Task: estimate the MACE-MPA-0 (machine-learned potential) result for tantalum incorporated on the tin sublattice (site 2 of 2) in barium tin oxide Ba₄Sn₃O₁₀ (space group I4/mmm) (1 of 6 replaced).
Answer: substitution energy E_sub -4.83 eV

Task: estimate the GGA-PBEsol result for phosphorus incorporated on the arsenic sublattice in a sheet of SnAsTe₃ (1 of 7 replaced).
Answer: substitution energy E_sub 0.37 eV

Task: estimate the HISS result for the (010) surface of CsAuSe3 (space group C2/c) (13.1 Å film).
Answer: theoretical energy band gap 2.68 eV

Q: What does PET-MAD-S 1.6 (machine-learned potential) give for ordered In₀.₂₅Ga₀.₇₅P (space group Pm-3m) (remark: doubtful: the cell and its end members may not have kept one structure)?
A: The mixing energy relative to InP and GaP in the Fm-3m structure is 42.20 meV/atom.